Formula & Space group & Theory & Remark & Heat of formation [eV atom⁻¹] \\
\hline
AsSbSeTe$_2$ & P2$_1$/m, no. 11 & PBE+D3(BJ) & - & -0.12 \\
CuSbI4 & P2/m & PBEsol+D3 & - & -0.50 \\
Hf4Zr3Sn & Pmm2 & DFT-PBEsol & - & -0.11 \\
CoPtNi2Si4 & Pm & PET-OMat-S (machine-learned potential) & - & -0.54 \\
NbTiN2 & C2 & DFT-PBEsol & - & -1.56 \\
ReSnS$_{2}$Se$_{2}$ & P3m1, no. 156 & DFT (LDA) & - & -0.23 \\
Cd$_2$O$_7$P$_2$ & C2/m, no. 12 & DFT-PBE & - & -1.89 \\
Ba$_6$Cl$_2$EuF$_{12}$ & P$\bar{6}$, no. 174 & PBE+U & - & -4.03 \\
calcium lead hafnium oxide Ca$_2$PbHf$_3$O$_9$ & P4/mmm, no. 123 & MACE-MPA-0 (machine-learned potential) & - & -3.17 \\
GeHfO4 & Cmmm & WC & - & -2.56 \\
In$_4$S$_3$Se & P1, no. 1 & PET-OMAD-S+D3(BJ) (machine-learned potential) & - & -0.58 \\
lanthanum yttrium lutetium oxide La$_2$Y$_3$LuO$_9$ & Cm, no. 8 & DFT-r2SCAN & doubtful: it includes the strain energy of another functional's geometry & -3.81 \\